compound & space group & functional & result \\
\hline
tetragonal Pd4B & I4_1/amd, no. 141 & r²SCAN & heat of formation -0.17 eV/atom \\
Li2EuGeSeS3 & Cm & r²SCAN & 5d orbital population per Eu atom (occupied states) 1.3; 4f orbital population per Eu atom (occupied states) 7.0; occupied Eu 4f band center relative to the valence band maximum -0.06 eV; 4s orbital population per Ge atom (occupied states) 1.2; occupied Ge 4s band center relative to the valence band maximum -11.43 eV; 4p orbital population per Ge atom (occupied states) 2.2 \\
monoclinic Tl3RhO3 & P2_1/m, no. 11 & r2SCAN+rVV10 & 2p orbital population per O atom (occupied states) 4.9; occupied O 2p band centre relative to EF -4.11 eV \\
Nb2VC2 & C2/m & r²SCAN & real permittivity ε′ at 633 nm 3.5; imaginary part of the dielectric function at 633 nm 20 \\
monoclinic SrBiGaO5 & C2/c, no. 15 & r²SCAN & 6s orbital population per Bi atom (occupied states) 1.0; occupied Bi 6s band center relative to the valence band maximum -8.49 eV; 6p orbital population per Bi atom (occupied states) 1.1; occupied Bi 6p band center relative to the valence band maximum -3.70 eV; 4s orbital population per Ga atom (occupied states) 0.5; occupied Ga 4s band center relative to the valence band maximum -5.23 eV \\
MgGaRhO4 & Imma & r²SCAN & electron effective mass along a 0.52 m0; me* along c 0.55 m0; effective electron mass in the b direction 0.61 m0 \\
tetragonal Sc2ZrRu3 & P4/mmm, no. 123 & r²SCAN & average interband ε₂ between 800 and 2500 nm 12 \\
orthorhombic RaZnOS & Cmcm, no. 63 & r²SCAN & average Bader charge of Ra 1.56 e; average Bader charge of Zn 1.06 e; average Bader charge of O -1.40 e; average Bader charge of S -1.22 e \\